DFT results

[r2SCAN] an extra Ni atom in amorphous GeO2, charge 0, mean over cells (remark: a learned potential made the glass; charge or spin leaves the guest in some cells; an electronic state is unsure): Bader charge on the nickel (Ni) atom at the migration transition state = 0.80 e, net spin moment at the migration saddle point = 1 μ_B, Ni nearest-neighbor distance at the top of the migration barrier = 2.00 Å, strain energy of the glass at the transition state of migration = 2.12 eV
[r2SCAN] hexagonal AlTi2C (P63/mmc), Ni_i migration: QTAIM charge of Ni in the ground-state configuration = -2.73 e, m_Ni, lowest-energy state = 0 μ_B, ΔV_rel (ground state) = 6.7 Å^3, nearest nickel-aluminum separation in the lowest-energy state = 2.20 Å, nearest nickel-titanium separation in the lowest-energy state = 2.83 Å
[r2SCAN] Ni interstitial in a-Ta3N5, total cell charge +1, mean over cells of the lowest-energy site (remark: a learned potential made the glass): electrons lost by Ni according to Bader charge analysis = 0.84 e, total spin moment of the cell = 1 μ_B
[r2SCAN] Ni interstitial in a-Al3O3N, total cell charge +1, mean over cells of the lowest-energy site (remark: a learned potential made the glass): electrons lost by Ni according to Bader charge analysis = 0.53 e, total spin moment of the cell = 1 μ_B
[r2SCAN] cubic titanium(III) nitride (Fm-3m), Ni diffusion via vacancies, on the Ti sublattice, in a pair with one Ti vacancy: QTAIM (Bader) net atomic charge of Ni at the saddle point = 0.51 e, Ni magnetic moment at the saddle point = 0 μ_B, saddle-point relaxation volume = 2.4 Å^3, d_min(Ni-N) at the TS = 1.89 Å
[r²SCAN on r²SCAN+rVV10 geometries] pristine NiAl (110) facet, surface Ni atom (bonded to 6 Al and 4 Ni, and to Mg of the adsorbate; 0.1 Å below the adsorbate-free surface's top heavy atom; one of 2 alike) beside adsorbed MgCp2 (with a ligand detached from its metal), surface concentration Γ = 1.08 nm⁻² (remark: partly dissociated, with a bond stretched by over 18%): ground-state q_Bader(Ni) = -1.88 e, Bader charge on Ni in the core-hole state, including the charge of the hole = -1.01 e, CLS_max − CLS_min for Ni 2p3/2 over like atoms (initial state) = 0.10 eV
[r2SCAN] cubic rhodium aluminide (Pm-3m), Ni_Al at the (110) APB, R = 1/2[1-11], after in-plane sliding away from the ideal structure: Bader charge of Ni at the site nearest the fault plane = 0.08 e, nearest-neighbour distance of Ni at the site closest to the fault plane = 2.529 Å, Bader charge on Ni in the bulk-like region far from the fault = 0.16 e, shortest bond length of Ni in the bulk-like region away from the fault = 2.596 Å, defect relaxation volume away from the fault, in the bulk-like region = -2.0 Å^3
[r2SCAN] cubic gold (Fm-3m), Ni diffusion via vacancies, on the Au sublattice, in a pair with one Au vacancy: QTAIM charge of Ni in the ground-state configuration = 0.48 e, m_Ni, lowest-energy state = 0.19 μ_B, ΔV_rel (ground state) = -13.1 Å^3, nearest nickel-gold separation in the lowest-energy state = 2.83 Å
[r2SCAN] an extra Ni atom in amorphous In2O3, charge +3, mean over cells (remark: a learned potential made the glass): Bader net charge qB of Ni at the initial site of the migration path = 1.39 e, total magnetisation at the starting point of the migration path = 1 μ_B, nearest-neighbor distance of Ni in the initial state of migration = 1.83 Å, E_strain(IS) of the amorphous host, migration = 4.92 eV
[r2SCAN] Ni interstitial in a-MgSiO3, charge: 0, configurational average over supercells (remark: a learned potential made the glass): Bader charge on the nickel (Ni) atom at the migration transition state = 0.11 e, net spin moment at the migration saddle point = 0.0 μ_B, Ni nearest-neighbor distance at the top of the migration barrier = 1.89 Å, strain energy of the glass at the transition state of migration = 0.29 eV
[r2SCAN] interstitial Ni atom in porous organosilicate glass (SiCOH) with two methyls per three Si atoms, charge: 0, configurational average over supercells (remark: the glass is a bond-switching model; a saddle is unconfirmed): Bader charge on the nickel (Ni) atom at the migration transition state = 0.35 e, net spin moment at the migration saddle point = 0.0 μ_B, Ni nearest-neighbor distance at the top of the migration barrier = 1.47 Å, strain energy of the glass at the transition state of migration = 3.72 eV
[r2SCAN] an extra Ni atom in fluorosilicate glass (SiOF) with 7% F, charge +1, mean over cells (remark: the glass is a bond-switching model): Bader charge on the nickel (Ni) atom at the migration transition state = 0.80 e, net spin moment at the migration saddle point = 1 μ_B, Ni nearest-neighbor distance at the top of the migration barrier = 2.01 Å, strain energy of the glass at the transition state of migration = 0.58 eV
[r2SCAN] an extra Ni atom in amorphous ZnSnO3, charge +3, mean over cells' lowest sites (remark: a learned potential made the glass; charge or spin leaves the guest in some cells): electrons lost by Ni according to Bader charge analysis = 1.33 e, total spin moment of the cell = 2 μ_B
[r²SCAN on r²SCAN+rVV10 geometries] clean (111) surface of platinum, Ni atom (in C3NiO3; bonded to 3 C, and to 3 Pt of the surface) of the adsorbed product of the step Ni(CO)4 → Ni(CO)3* + CO*, surface concentration Γ = 0.94 nm⁻² (remark: the program warned about the relaxation's electronic state; the product may have lower forms): ground-state q_Bader(Ni) = 0.51 e, Bader charge on Ni in the core-hole state, including the charge of the hole = 0.57 e, ΔN_Bader of the adsorbate (core-hole state minus ground state, overestimates charge transfer) = 0.88
[r²SCAN on r²SCAN+rVV10 geometries] clean (110) surface of molybdenum, Ni atom (bonded to 3 C, and to 4 Mo of the surface) of intact adsorbed NiCp2, surface concentration Γ = 0.89 nm⁻² (remark: partly dissociated, with a bond stretched by over 18%; at best metastable, as a reacted form is lower): ground-state q_Bader(Ni) = -0.02 e, Bader charge on Ni in the core-hole state, including the charge of the hole = 0.16 e, ΔN_Bader of the adsorbate (core-hole state minus ground state, overestimates charge transfer) = 0.83